{"compound": "MoO3-II", "space_group": "P21/m", "system": "sheet, 2 layers", "measured": "MoO3 (Pnma): electron affinity 6.4 eV", "method": "HSE06@PBE", "CBM depth below vacuum [eV]": 6.30}
{"compound": "HfSn₃S₈", "space_group": "P3̄m1", "system": "atomically thin sheet, 2 layers", "method": "rev-vdW-DF2", "CBM depth below vacuum [eV]": 6.21}
{"compound": "mercury(II) telluride", "system": "(110) thin film, about 7 Å thick", "method": "HSE06@PBE", "CBM depth below vacuum [eV]": 4.06}
{"compound": "InGa₂Al₂As₅", "space_group": "R3m", "system": "(112̄0) surface plane, 6.1 Å film", "method": "DFT (LDA)", "CBM depth below vacuum [eV]": 5.12}
{"compound": "sinoite (disilicon dinitride oxide)", "system": "(010) surface plane, 11.1 Å film", "method": "DFT-PBEsol", "CBM depth below vacuum [eV]": 3.52}
{"compound": "In₂SbBi", "system": "(112̄0) thin film, about 7 Å thick ({110} on the underlying cubic axes), with As for the outermost Bi", "method": "DFT-HSE06", "CBM depth below vacuum [eV]": 4.21}
{"compound": "indium(II) telluride", "space_group": "P6₃/mmc", "system": "atomically thin sheet, 3 layers", "method": "r2SCAN+rVV10", "CBM depth below vacuum [eV]": 4.18}
{"compound": "ordered GaP₀.₅As₀.₅", "space_group": "P3m1", "system": "(112̄0) surface plane, 7.8 Å film", "method": "DFT-PBE", "CBM depth below vacuum [eV]": 3.79}
{"compound": "CdHgSSe", "space_group": "P3m1", "system": "(112̄0) surface plane, 8.5 Å film", "method": "DFT (LDA)", "CBM depth below vacuum [eV]": 4.68}
{"compound": "InSbSe₃", "system": "atomically thin sheet", "method": "DFT-r2SCAN", "remark": "doubtful", "CBM depth below vacuum [eV]": 4.45}
{"compound": "Cs₂NaFeF₆", "space_group": "Fm3̄m", "system": "(110) surface plane, 9.2 Å film", "method": "DFT-PBEsol", "CBM depth below vacuum [eV]": 4.83}
{"compound": "Sr2TiSnO6", "space_group": "I4/m", "system": "(100) surface, 5.6 Å film", "method": "HSEsol", "CBM depth below vacuum [eV]": 2.00}